{"compound": "YScAg2", "space_group": "P4/mmm", "method": "DFT (r2SCAN)", "4d orbital population per Y atom (occupied states)": 2.3, "Y 4d-band center vs. EF (occupied states) [eV]": -2.08, "3d orbital population per Sc atom (occupied states)": 1.8, "Sc 3d-band center vs. EF (occupied states) [eV]": -1.51, "4d orbital population per Ag atom (occupied states)": 9.7, "Ag 4d-band center vs. EF (occupied states) [eV]": -5.28}
{"compound": "EuCl2F", "space_group": "C2/c", "method": "DFT (r2SCAN)", "2p orbital population per F atom (occupied states)": 5.5, "centroid of the occupied F 2p PDOS (E_VBM = 0) [eV]": -3.31}
{"compound": "Sr3TcO6", "space_group": "P21/c", "method": "DFT (r2SCAN)", "partial DOS of Sr 4d states at EF per eV and Sr atom": 0.039, "partial DOS of Tc 4d states at EF per eV and Tc atom": 1.02, "partial DOS of O 2p states at EF per eV and O atom": 0.13}
{"compound": "Li4RhSnO6", "space_group": "C2, no. 5", "method": "DFT (r2SCAN)", "ΔHf [eV/atom]": -1.81}
{"compound": "FrAmCl6", "space_group": "R-3m, no. 166", "method": "r2SCAN+rVV10 shifted to the HSE06 gap", "long-wavelength refractive index": 2.05, "ε_inf": 4.22, "refractive index at 589 nm": 2.55, "zero-frequency electronic birefringence Δn(0)": 0.033, "refractive-index anisotropy at 589 nm": 0.439, "direct absorption onset at α = 1 μm⁻¹ [eV]": 1.71}
{"compound": "Hf2CuAl3", "space_group": "R-3m, no. 166", "method": "DFT (r2SCAN)", "hafnium site moment [μB]": 0.18}
{"compound": "MoMnIrGe", "space_group": "F-43m, no. 216", "method": "DFT (r2SCAN)", "intraband plasma frequency [eV]": 2.84, "root mean square (RMS) electron velocity on the Fermi surface [×10⁵ m/s]": 3.69, "ρλ [×10⁻¹⁶ Ω m²]": 24.8, "current spin polarisation P [%]": 49}
{"compound": "CaZnOSe", "space_group": "Pca21, no. 29", "method": "hybrid DFT (HSE06)", "calculated Eg^dir [eV]": 3.05, "calculated Eg^SOC [eV]": 2.98}
{"compound": "GaGeS", "space_group": "R-3m, no. 166", "method": "r2SCAN+rVV10", "modulus of hydrostatic compression [GPa]": 36.4}
{"compound": "Ca3Ag3Sb2P", "space_group": "P-62m", "method": "DFT (r2SCAN)", "modulus of rigidity [GPa]": 35.0, "Young's modulus (Y) [GPa]": 87.5, "ν": 0.25, "D_calc [g cm⁻³]": 5.67, "modulus of hydrostatic compression [GPa]": 58.7, "universal anisotropic index": 0.00}
{"compound": "K4Fe4(PO4)5", "space_group": "Cc, no. 9", "method": "hybrid DFT (HSE06)", "magnitude of the largest Fe magnetic moment within atomic spheres [μB]": 4.00, "magnitude of the largest O magnetic moment within atomic spheres [μB]": 0.10}
{"compound": "KV4(P4O13)(PO4)(P2O7)", "space_group": "P-1, no. 2", "method": "r2SCAN+U", "principal EFG component Vzz at the K site [×10²¹ V/m²]": 1.78, "K quadrupolar asymmetry parameter ηQ": 0.87, "unsigned quadrupole coupling constant (QCC) of K [MHz]": 2.59, "maximum potassium nuclear quadrupole resonance (NQR) frequency [MHz]": 1.45}